Computed values

[PBE] SrFe2Ge2 [I4/mmm]: magnetization M = 0.00 μ_B/atom
[r2SCAN] MnFe3N [Pm-3m]: magnetization M = 2.32 μ_B/atom
[r2SCANh] Bi2S3 [P-3m1]: magnetization M = 0.00 μ_B/atom
[r2SCAN+U+rVV10] Co2B2O5 [P-1]: magnetization M = 0.00 μ_B/atom
[r2SCAN] NaCo5CrS7 [P3m1]: magnetization M = 0.00 μ_B/atom
[r2SCAN] Cs3Au3Sb2 [Cccm]: magnetization M = 0.00 μ_B/atom
[r2SCAN] Li3BiO4 [C2/m]: magnetization M = 0.00 μ_B/atom
[r2SCAN] V4CoOsBe2 [Pm]: magnetization M = 0.00 μ_B/atom
[r2SCAN+rVV10] TlTaSe3 [C222_1]: magnetization M = 0.00 μ_B/atom
[r2SCAN+U+rVV10] CsMnBrCl3 [R3]: magnetization M = 0.67 μ_B/atom
[PBE] LiBe2H5 [C222_1]: magnetization M = 0.00 μ_B/atom
[r2SCAN+rVV10] RbAcGeSe4 [P2_1]: magnetization M = 0.00 μ_B/atom